Simulation summary

Hf3ZrN4 (P63/mmc)
functional: SevenNet-0 (machine-learned potential)
formation energy: -1.79 eV/atom

EuTl₃(111) slab (Pm3̄m), t_film = 8.2 Å
functional: PBEsol
spin polarisation near the Fermi level: 43.10 %
largest spin moment on one atom: 6.624 μB

YMg₇C₈N₁₆ (C2/m), near pair
functional: HSE06
calculated widest gap near the Fermi level: 4.135 eV
calculated gap between filled and empty levels: 0.434 eV

Mn₂Co₃Si(010) slab (Cmmm), t_film = 6.0 Å
functional: r²SCAN
remark: doubtful
surface energy: 2.05 J/m2

Ga₂SiS (I4̄2d)
functional: MACE-MPA-0 (machine-learned potential)
volume: 21.9 Å³/atom

Cu₂NiSnO₄ (P2/m), cobalt substituting for copper (site 2 of 2), dopant: Co, 25%
functional: r²SCAN
calculated widest gap near the Fermi level: 0.243 eV
calculated gap between filled and empty levels: 0.243 eV

orthorhombic BaSi₂ (Pnma), gold substituting for silicon (site 1 of 3), 1 of 32 replaced
functional: r²SCANh
calculated widest gap near the Fermi level: 0.791 eV
calculated gap between filled and empty levels: 0.791 eV
net spin moment of the cell: 1 μB
largest spin moment on one atom: 0.108 μB
expt.: undoped BaSi2 (orthorhombic BaSi2 type, Pnma): band gap 1.3 eV (300 K, indirect)

Ta₂Ni₃(110) slab (P4/nmm), t_film = 8.9 Å
functional: PBEsol
work function: 4.79 eV